Crystal	Space group	System	Theory	Remark	Result
Sc6GeTe5	C2/m	-	PET-OMat-S (machine-learned potential)	-	volume 25 Å³ per atom
TaSi3C4	P3m1	-	optB88-vdW	doubtful: the average over energy may be far from the value at the Fermi level itself, and can even change the other way	density of states within about 0.4 eV of the Fermi level 0.277 states/eV per atom
Sc5BiSe4	Immm	-	HSE06	doubtful: it includes the strain energy of another functional's geometry	energy of formation -1.5 eV per atom
Cu2HgSiSeTe3	Cm	Cd substituting for Hg, 1 in 4	r2SCAN+D4	-	substitution energy -0.7 eV